Computed values

(11-20)-oriented rhombohedral ZnRu4V3 surface [R-3m], 10.5 Å film / r2SCAN meta-GGA / average nearest-neighbor distance 2.482 angstrom / slab thickness d between the centres of the outermost atoms 8.938 angstrom / min. internuclear distance 2.396 angstrom
AgCuS [Pnma], (100) surface, 7.9 Å film / r2SCAN meta-GGA / average nearest-neighbor distance 2.338 angstrom / slab thickness d between the centres of the outermost atoms 6.941 angstrom / min. internuclear distance 2.254 angstrom